With LC-ωPBE-D3(BJ)/SMD//B3LYP-D4, we obtain for the aqueous cleavage of the Si-O bond of Si(NH2)(OH)2-OSiH3 (a cluster model of silicon oxynitride) by H3PO4 with H3O⁺ (3 further explicit waters, etchant at 1 mol/L, its parts already together, associative path) (remark: this method missed its lab check) a ΔG(INT3, adduct) vs. separated reactants at 25 °C of -14.2 kJ mol⁻¹, a Gibbs free energy of TS4 (Si–O cleavage and H transfer) relative to the separated reactants at 25 °C of 16.5 kJ mol⁻¹, a free energy ΔG of the fourth reaction intermediate referenced to infinitely separated reactants (adduct, 25 °C) of -35.8 kJ mol⁻¹, a free energy of the fifth transition state (hydrogen transfer) with respect to the isolated reactants at 25 °C of -2.4 kJ mol⁻¹, a Gibbs free energy of the fifth intermediate (adduct) relative to the separated reactants at 25 °C of 1.3 kJ mol⁻¹ and a G(TS6, Si-O breaking) − G(separated reactants) at 25 °C of 8.9 kJ mol⁻¹.
Calculations on aqueous-phase silicon–nitrogen bond scission by two HF in silicon nitride modeled as the Si(NH2)2(OH)-N(SiH3)2 cluster (extra explicit H2O: 3, etchant: 1 mol/L, preassociated, mechanism: associative) with PBE0-D3(BJ)/SMD//B3LYP-D4 (remark: this method missed its lab check) yield a ΔG(INT3, adduct) vs. separated reactants at 25 °C of -98.3 kJ mol⁻¹, a ΔG‡ of TS4 measured from the separated reactants at 25 °C (step with 2 H transfers) of -32.0 kJ mol⁻¹, a free energy ΔG of the fourth reaction intermediate referenced to infinitely separated reactants (adduct, 25 °C) of -33.1 kJ mol⁻¹, a free energy of the fifth transition state (hydrogen transfer) with respect to the isolated reactants at 25 °C of -28.0 kJ mol⁻¹, a Gibbs free energy of the fifth intermediate (adduct) relative to the separated reactants at 25 °C of -32.1 kJ mol⁻¹ and a G(TS6, Si-N breaking) − G(separated reactants) at 25 °C of -28.5 kJ mol⁻¹.